First-principles data

compound	symmetry	system	theory	remark	workfunction [eV]
Nb4V2C3	-	(10-10) film, approximately 9 Å in thickness, {11-20}-oriented in the parent hexagonal frame, hafnium in place of the outermost niobium	r2SCAN	-	3.16
(110) tetragonal BaSr4Zn surface	P4/mmm	film thickness 8.5 Å	r2SCAN	-	2.54
ordered WSe0.5Te1.5	-	Cl atom occupying a Te lattice site (Cl_Te) (site 1 of 3) in a sheet, 1 out of 18	r2SCAN	doubtful	3.44
(11-20) hexagonal ZrNbW2N4 surface	P-6m2	film thickness 7.3 Å	vdW-DF-cx	-	3.80
(100) orthorhombic SrCuO2 surface	Cmcm	film thickness 7.2 Å	r2SCAN+D3(BJ)-ATM	-	2.22
SrCa2Al	-	(110) film, slab thickness of about 8 Å, indexed in the ordered cell, Ca atoms nearest the surface replaced with Sc	r2SCAN	-	3.08
Pt2GeSi2	P21/m	(100) surface, 11.9 Å film	r2SCAN+SOC	-	4.74
(11-20) rhombohedral Ti2SnN surface	R3m	film thickness 6.1 Å	HSE12s	-	3.74
Rh2CuAl	Fm-3m	(110) surface, 4.2 Å film	r2SCAN	-	4.87
(001) monoclinic Y5Ir2 surface	C2/c	film thickness 3.5 Å	r2SCAN	-	2.68
(100) tetragonal LaAg4Al2 surface	I4/mmm	film thickness 7.0 Å	PBEsol	-	4.00
Mg6MnGa2	-	(10-10) film, ≈14-Å-thick layer, indices in the ordered crystal's lattice basis	r2SCAN	not the ground state	3.91